Computed values

At the CCSD(T)//ωB97X-D3(BJ) level, the gas-phase dissociative ionization e⁻ + AlMe2(NEt2) → AlMe2 + NEt2⁺ (rearranged) + 2 e⁻ (remark: not checked against measurements) shows a 0 K thermochemical limit for the reaction of 9.24 eV.
At the ωB97X-D3(BJ) level, the transition state of the gas-phase protolysis PtH(CH3)(cod) + H2 → PtH2(cod) + CH4 (singlet path, step 1 of 2; cod: 1,5-cyclooctadiene) shows an absolute value of the imaginary frequency of 591 cm-1, a length of the additional Pt-H bond between the two reactants of 1.66 Å, a MBO of the extra Pt–H bond between the two reactants of 0.54 and a Σq_Hirshfeld (atoms of reactant 1) of 0.02 e.
According to rev-vdW-DF2, the band of the rock of CH3 bonded to two Al (the lower in wavenumber of 2 such; one mode per cell) at the reacting site after the step O-SiMe3* + Al2Me6 → O-Al2Me5* + SiMe4 (earlier: SiMe3(NMe2) binds at O-H and loses NMe2 as HNMe2) on (101) surface of α-cristobalite SiO<sub>2</sub> with 4.9 Q³ silanols/nm² (cell covering 1.6 square nanometres) (remark: not checked against measurements; the product may have lower forms) has an IR intensity per cell from the dynamic dipole normal to the surface of 8.6 km/mol.
According to optB88-vdW//rev-vdW-DF2, the reaction Si3H8* → SiH3SiH2* + SiH3* on Ru/Si-terminated CsCl-type RuSi(110) precovered with 3.1 PF3 per nm² (0.97 nm² of surface per periodic cell) (remark: the same calculation in rev-vdW-DF2 missed its lab check on clean surfaces' barriers; the saddle has no imaginary mode on a rigid slab; the barrier may be too low, as DFT didn't follow the whole path) has an E<sub>TS</sub> relative to the gas-phase reactant of -1.06 eV and a ΔE<sub>TS</sub> relative to the clean surface (gas-phase reference for both) of 1.37 eV.
According to r2SCAN, the 15 O atoms (those within 4 Å of the defect) at an O vacancy holding one H (charge -1; as H on metal; the missing O was bonded to 1 In and 2 Ga; nearest metals In at 1.7 Å, Ga at 1.9 Å, Ga at 2.4 Å, In at 3.2 Å and Ga at 3.4 Å) in amorphous In-Ga oxide (In:Ga = 2:1) (remark: not checked against measurements; a learned potential made the glass; it may ionize in a larger cell; metals trap two of the electrons, and in HSE06 such forms are almost never as stable as charge +1; without the cell's charged background, about 0.2 eV higher per unit of positive charge) has a mean initial-state ΔE<sub>B</sub>(O 1s) relative to the same atoms with no defect of -0.06 eV.
At the G0W0@ωB97X-D3(BJ)//ωB97X-D3(BJ) level, gaseous SnCl2(PMe3) (name: dichloro(trimethylphosphine)tin) (remark: not checked against measurements) shows an electron binding energy of occupied level 2, numbered downward from the highest with degenerate levels taken together of 10.0 eV, an electron binding energy of occupied level 3, numbered downward from the highest with degenerate levels taken together of 10.4 eV, an electron binding energy of occupied level 4, numbered downward from the highest with degenerate levels taken together of 10.7 eV, an electron binding energy of occupied level 5, numbered downward from the highest with degenerate levels taken together of 11.1 eV, an electron binding energy of occupied level 6, numbered downward from the highest with degenerate levels taken together of 11.4 eV and an electron binding energy of occupied level 7, numbered downward from the highest with degenerate levels taken together of 11.7 eV.
At the PBEsol on HSE06 geometries level, the point defect Ni<sub>Al</sub> in wurtzite aluminum nitride (P6<sub>3</sub>mc, no. 186) (charge 0, spin 3/2, about C3v symmetry, nucleus: N with 3 Al at 1.88 Å and 1 Ni at 1.95 Å, 1.95 Å from the atom with the most spin, mean of 4 alike) shows an isotropic ¹⁴N hfcc of 6.61 MHz, a nitrogen-14 anisotropic hyperfine parameter (A∥ − a)/2 of 2.64 MHz, a ¹⁴N nuclear quadrupole coupling constant of 1.35 MHz and a Voronoi spin population of the atom of 0.247 electrons.
According to ωB97X-D3(BJ), the prereaction complex for gas-phase formation of Pt(C<sub>2</sub>H<sub>5</sub>)(CH<sub>3</sub>)<sub>2</sub>I(CO) from Pt(CH<sub>3</sub>)<sub>2</sub>(CO) and CH<sub>3</sub>CH<sub>2</sub>I by oxidative addition (OA) (S = 0) has a ΔS(298 K, 1 bar) relative to separated reactants of -174.6 J/(mol K) and a Σq_Hirshfeld (atoms of reactant 1) of -0.22 e.
According to HSE06-D3(BJ)//r2SCAN+rVV10 with a ωB97M-V cluster correction, the reaction N-Zr(NEtMe)3* + N2H4 → N-Zr(NEtMe)2(NHNH2)* + HNEtMe (co-reactant's ligand exchange; following N-H* + Zr(NEtMe)4 → N-Zr(NEtMe)3* + HNEtMe; the grafted Zr is bonded to one NH and one NH2 of the surface) on β-Si<sub>3</sub>N<sub>4</sub>(0001) terminated with 6.0 NH<sub>2</sub> and 6.0 NH groups per nm² (calculated in a cell of 1.50 square nanometers) (remark: not checked against measurements; includes a rearrangement of the surface) has an E(pre-reaction complex) − E(surface) − E(gas-phase reactant) of -0.78 eV.
According to PBE0-D3(BJ)/SMD//B3LYP-D4, the aqueous cleavage of the Si-N bond of Si(NH2)2F-N(SiH3)2 (a cluster model of silicon nitride) by HO2⁻ (keeping its O-O bond) (3 further explicit waters, etchant at 1 mol/L, associative path) (remark: this method missed its lab check) has a complexation free energy at 25 °C (reactant complex minus separated reactants) of 12.5 kJ mol⁻¹, a ΔG‡(TS1) vs. separated reactants (Si–O formation + H transfer, 25 °C) of 40.3 kJ mol⁻¹, a ΔG for forming the first intermediate, an adduct, from the separate reactants at 25 °C of -7.9 kJ mol⁻¹, a Gibbs free energy of the second transition state (H transfer) relative to the separated reactants at 25 °C of -1.1 kJ mol⁻¹, a G(INT2, adduct) − G(separated reactants) at 25 °C of -6.0 kJ mol⁻¹ and a Gibbs free energy of the third transition state (Si–O bond formation with 2 H transfers) relative to the separated reactants at 25 °C of 36.0 kJ mol⁻¹.
According to PBEsol, planar-constrained hexagonal h-GaN with 12.5% of the cations replaced by Li and 25% by Zr (σ = 0, single SQS configuration, Ga<sub>30</sub>Zr<sub>12</sub>Li<sub>6</sub>N<sub>48</sub>) (remark: not checked against measurements) has a lattice parameter a of 3.457 Å and a c-axis lattice constant of 4.597 Å.
According to HSE06, the point defect Fe<sub>Al</sub> in rhombohedral perovskite LAO (spin-polarized, total moment 4 μB at charge state +1 and 5 μB at charge state 0) (remark: such values missed their lab check) has a luminescence band width at 0 K for capture of an electron by the defect with charge +1 of 0.63 eV.
According to r2SCAN+rVV10, an isolated Cu adatom on 2 ML of pseudomorphic Ru on Pt(111) (remark: this method missed its lab check on metal adatoms; the added element's arrangement is assumed) has an adsorption energy relative to the free atom (negative = bound) of -3.532 eV.
At the r2SCAN-D4/SMD//B3LYP-D4 with 12 explicit outer waters level, the ionization of the monoanion [As(C<sub>4</sub>H<sub>3</sub>O<sub>6</sub>)(OH)<sub>3</sub>]⁻ to the dianion [As(C<sub>4</sub>H<sub>2</sub>O<sub>6</sub>)(OH)<sub>3</sub>]²⁻ and H⁺ in aqueous media (ligand, in any protonation state: L-tartrate) (remark: the same calculation in ωB97M-V/SMD missed its lab check; the method's mean absolute error on like measurements is 2.6 log units) shows a pK_a at 25 °C of 2.0.
According to HSE06, the point defect Ge<sub>Y</sub> in cubic yttria (6-coordinate Y site, mean Y–O bond length 2.28 Å, spin-only moments 1 μB (charge 0) and 0 μB (charge -1)) (remark: one charge is never the lowest (negative U); one vibration describes it poorly; the host also self-traps holes; such values missed their lab check) has a 0 K emission peak width (FWHM) for capture of a VBM hole by the -1 charge state of 0.38 eV.
At the r2SCAN level, tungsten diffusing by the vacancy mechanism in cubic rhodium aluminide (Pm-3m, no. 221) (substituting for Rh, as a complex with a vacant Rh site) (remark: not checked against measurements) shows a solute–vacancy binding enthalpy at 0 K (positive when the pair is bound) of -0.03 eV.
According to HSE06 on r2SCAN geometries, the Ga vacancy at the Ga core of the sessile vacancy-type Frank partial in cubic gallium(III) arsenide (F-43m, no. 216) (b = 1/3⟨111⟩, line direction ⟨110⟩, stacking fault on (111), lowest-energy core structure found, one defect per 16.0 Å of dislocation line) (remark: not checked against measurements; includes the potential of a charged line, which depends on the cell) has a charge transition level ε(+1/-1) at the dislocation core, relative to the bulk VBM of 0.42 eV.
According to r2SCAN, an Ge atom dissolved interstitially in amorphous ZrO<sub>2</sub> (q = 0, ensemble mean over amorphous models, lowest-energy site in each) (remark: this method missed its lab check; a learned potential made the glass; charge or spin leaves the guest in some cells) has a shortest Ge–X distance (X = any atom) of 1.90 Å.
At the PBEsol on HSE06 geometries level, Si<sub>Al</sub>-C<sub>O</sub> in corundum (aluminum oxide) (charge +2, spin 1/2, about C1 symmetry, nucleus: Al with 5 O at 1.84 to 1.98 Å and 1 C at 2.09 Å, 2.09 Å from the atom with the most spin) (remark: the isotropic part lacks core polarization) shows an a<sub>iso</sub>(²⁷Al) of 30.8 MHz and a b(²⁷Al) = (A<sub>∥</sub> − A<sub>iso</sub>)/2 of 5.85 MHz.
At the LAK ΔSCF on r2SCAN geometries level, an O atom (neighbours Zn at 1.97 Å (which has 3 O), Zn at 1.98 Å (4 O), Zn at 1.98 Å (3 O), Zn at 1.98 Å (4 O); 2.65 Å from the defect) at an O vacancy (charge 0; the missing O was bonded to 4 Zn; nearest metals Zn at 1.5 Å, Zn at 1.8 Å, Zn at 1.9 Å, Zn at 2.5 Å and Zn at 3.3 Å) in amorphous Ga-Zn oxide (Ga:Zn = 1:5) (remark: not checked against measurements; a learned potential made the glass) shows an O 1s BE shift vs. mean O BE of the defect-free film of -0.18 eV.
At the r2SCAN+rVV10//rev-vdW-DF2 level, the sublimation 1/2 Ti2(C8H14NO2)2(OiPr)6(s) → TiC17H35NO5(g) (C8H14NO2 has SMILES COCCN=C(C)C=C(C)[O-]) (molecular crystal, P-1, Z = 1 per primitive cell, hypothetical packing taken from the Zr analogue) (remark: the same calculation in rev-vdW-DF2 missed its lab check on differences between like compounds) shows a static energy of sublimation ΔE<sub>sub</sub>, phonons and molecular vibrations excluded of 152.2 kJ mol⁻¹ and a sublimation enthalpy ΔH<sub>sub</sub> at 298 K of 147.3 kJ mol⁻¹.
According to LAK ΔSCF on r2SCAN geometries, a Ga atom (neighbours O at 1.80, 1.81, 1.91 and 2.08 Å; nearest metal Ga at 3.08 Å; 2.22 Å from the defect) at an O vacancy (charge +2; the missing O was bonded to 1 In, 1 Ga and 1 Zn; nearest metals Ga at 2.2 Å, In at 2.5 Å, Zn at 2.6 Å, In at 3.1 Å and Ga at 3.5 Å) in amorphous In-Ga-Zn oxide (In:Ga:Zn = 3:2:1) (remark: not checked against measurements; a learned potential made the glass; without the cell's charged background, about 0.2 eV higher per unit of positive charge) has a Ga 2p BE shift vs. mean Ga BE of the defect-free film of 0.86 eV.
According to PBEsol ΔSCF on r2SCAN+rVV10 geometries, a surface O atom (bonded to H and Hf, and to Hf of the adsorbate; accepting an H bond from O; 0.3 Å below the adsorbate-free surface's top heavy atom) beside intact adsorbed Hf(NMe2)4 on hydroxylated m-HfO<sub>2</sub>(-111) surface with terminal OH, bridging OH and H<sub>2</sub>O coverages of 2.3, 2.3 and 2.3 nm⁻² (coverage = 0.76/nm2) (remark: its lab check passed, but had no case like this; at best metastable, as a reacted form is lower; a bond of the surface opens) has an O 1s core ionization energy (relative to the vacuum level of the surface with no adsorbate, calibrated using one experimental peak) of 536.08 eV and an O 1s binding energy shift relative to the substrate peak of 1.19 eV.
At the transition-state theory on PBEsol with r2SCAN+rVV10's prefactor level, a single W adatom on 1 ML pseudomorphic Ru/Ir(111) (remark: not checked against measurements; the added element's arrangement is assumed) shows a hopping rate per path in the easiest direction at 25 °C of 37 s⁻¹, a hopping rate per path in the easiest direction at 100 °C of 5500 s⁻¹, a hopping rate per path in the easiest direction at 250 °C of 1.6e+06 s⁻¹ and a hopping rate per path in the easiest direction at 400 °C of 3.8e+07 s⁻¹.